{"compound": "amorphous Hf54Ti22Ta13Zr11 oxide", "method": "r2SCAN with HSE06's shift", "remark": "a learned potential made the glass", "calculated Tauc gap [eV]": 4.36, "refractive index at 633 nm": 2.190}
{"compound": "Si₀.₆₆B₀.₁₉Zr₀.₁₅O₁.₉₀₅ glass", "method": "r²SCAN", "remark": "a learned potential made the glass", "static dielectric constant": 5.30}
{"compound": "Si₀.₅₆La₀.₃₆Ti₀.₀₈O₁.₈₂ glass", "method": "r2SCAN with HSE06's shift", "remark": "a learned potential made the glass", "calculated Tauc gap [eV]": 5.05, "refractive index at 633 nm": 1.780}
{"compound": "SiAlYOxNy glass (Si:Al:Y = 55:28:17, O:N = 50:50)", "method": "r2SCAN with HSE06's shift", "remark": "a learned potential made the glass", "calculated Tauc gap [eV]": 4.83, "refractive index at 633 nm": 1.901}
{"compound": "HfAlOxNy glass (Hf:Al = 88:12, O:N = 59:41)", "method": "r²SCAN", "remark": "a learned potential made the glass", "static dielectric constant": 22.7}
{"compound": "glassy Co₀.₇₅Ta₀.₀₅B₀.₂", "method": "r²SCAN", "remark": "a learned potential made the glass", "density [g/cm³]": 9.160, "mean coordination": 12.2, "mean bond length [Å]": 2.425, "formation energy [eV/atom]": 0.00564}
{"compound": "amorphous Ti80Pb20 oxide", "method": "r²SCAN", "remark": "a learned potential made the glass", "static dielectric constant": 30.6}
{"compound": "Ge₀.₀₈Sb₀.₃Se₀.₆₂ glass", "method": "r2SCAN with HSE06's shift", "remark": "a learned potential made the glass", "refractive index at 1550 nm": 2.978}